Calculated properties

1. pyrochlore Ir2Nd2O7: DFT-PBEsol modulus of elasticity in shear 74 GPa, Young's modulus 198 GPa
2. Hf3W4C7 in P63/mmc: DFT-r2SCAN crystal density 14.51 g/cm^3, decomposition energy (negative if stable) 35 meV atom⁻¹, crystal binding energy relative to isolated atoms 7.98 eV atom⁻¹, density of states at the Fermi level 0.08 per eV per atom
3. CsYMgSe3 in Cmcm: r2SCAN+rVV10 crystal density 4.32 g/cm^3, decomposition energy (negative if stable) 9 meV atom⁻¹, crystal binding energy relative to isolated atoms 4.35 eV atom⁻¹
4. Zn4Pt4NiMg(001) surface in P21/m, slab: large: DFT-r2SCAN H adsorption energy (r2SCAN) -0.60 eV, S adsorption energy (r2SCAN) -1.39 eV, difference in adsorption energies (H minus S) at the r²SCAN level 0.79 eV
5. TaBa3RbO6 in R-3c: DFT-r2SCAN modulus of elasticity in shear 35 GPa, Young's modulus 90 GPa
6. InHg6Ag11Ge6S24 in P1: r2SCANh magnetic moment 0.00 μB per atom
7. Sn2Fe2Si in Cmme: DFT-r2SCAN crystal density 7.23 g/cm^3, decomposition energy (negative if stable) 304 meV atom⁻¹, crystal binding energy relative to isolated atoms 3.92 eV atom⁻¹, density of states at the Fermi level 0.45 per eV per atom
8. Rh2(SO4)3 in R-3: DFT-HSE06 calculated minimum direct band gap 3.66 eV
9. Ga2Se3O12 in R-3: r2SCAN+rVV10, averaged at 300 K ⟨m_h*⟩ 9.36 m₀
10. InZn2LiSeS3 in Pmn21: r2SCAN+rVV10 magnetic moment 0.00 μB per atom
11. FeAlN in P4/nmm: DFT-r2SCAN (remark: the magnetic order is undecided) magnetic moment 0.95 μB per atom
12. LiSi2N3 in Cmc21: DFT (LDA) bulk elastic modulus 166 GPa